Calculated properties

r²SCAN+rVV10 run on Ca4As2Te in Fd-3m finished: mean atoms-in-molecules (AIM) charge on Ca = 1.44 e, mean atoms-in-molecules (AIM) charge on As = -2.11 e, mean atoms-in-molecules (AIM) charge on Te = -1.54 e
r²SCAN+rVV10 run on C10H18BaN2O18 in C2/m finished: mean atoms-in-molecules (AIM) charge on Ba = 1.74 e, mean atoms-in-molecules (AIM) charge on C = 1.46 e, mean atoms-in-molecules (AIM) charge on O = -1.25 e, mean atoms-in-molecules (AIM) charge on N = -1.17 e, mean atoms-in-molecules (AIM) charge on H = 0.48 e
r2SCAN run on Zr4MnBi2 in I4/mcm finished: magnitude of the Zr spin magnetic moment with spin-orbit coupling = 0.28 μ_B, magnitude of the Mn spin magnetic moment with spin-orbit coupling = 2.64 μ_B
r²SCAN+U run on Mn2ScTaO6 in P21/c finished: mean atoms-in-molecules (AIM) charge on Mn = 1.53 e, mean atoms-in-molecules (AIM) charge on Sc = 2.12 e, mean atoms-in-molecules (AIM) charge on Ta = 3.02 e, mean atoms-in-molecules (AIM) charge on O = -1.37 e
r2SCAN run on cubic double perovskite Ba2YNbO6 finished: rate of change of the band gap with pressure = 16.4 meV/GPa, calculated ∂E_g/∂(ln V) = -2.43 eV, calculated direct-gap volume deformation potential a_V = -2.41 eV, bulk modulus −V(∂P/∂V) = 148 GPa
r2SCAN run on KGaP4O12 in C2/m finished: potassium 3p occupation number per atom = 6.0, centroid of the occupied K 3p PDOS (E_VBM = 0) = -10.40 eV, gallium 4s occupation number per atom = 0.5, centroid of the occupied Ga 4s PDOS (E_VBM = 0) = -7.86 eV, gallium 4p occupation number per atom = 0.8, centroid of the occupied Ga 4p PDOS (E_VBM = 0) = -5.66 eV
HSE06 run on K2NaPaTe4 in P2/m finished: calculated bandgap energy = 1.66 eV
r2SCAN run on La2GeNbN5 in Cmc21 finished: atomic volume = 13.9 Å³/atom
r²SCAN+U run on Bi2NiRhO6 in P21/c finished: magnitude of the Ni spin magnetic moment with spin-orbit coupling = 1.65 μ_B, magnitude of the Rh spin magnetic moment with spin-orbit coupling = 0.27 μ_B, total spin moment (SOC included) = 1.04 μB per formula unit
r²SCAN+rVV10 run on RbHgInI4 in C2/m finished: mean atoms-in-molecules (AIM) charge on Rb = 0.85 e, mean atoms-in-molecules (AIM) charge on Hg = 0.00 e, mean atoms-in-molecules (AIM) charge on In = 1.11 e, mean atoms-in-molecules (AIM) charge on I = -0.49 e
r2SCAN run on SrCa2La in R-3m finished: calculated bandgap energy = 0.00 eV
r2SCAN run on La2ScTaO7 in Imma finished: hole effective mass along the a axis = 0.86 m_0, hole effective mass along the b axis = 3.4 m_0, m_h* along c = 4.0 m_0